## IrIn (C2/m, No. 12)
r2SCAN results
CIELAB lightness L*: 78
colour parameter a*: 0.00
b* value: 5
C*ab: 5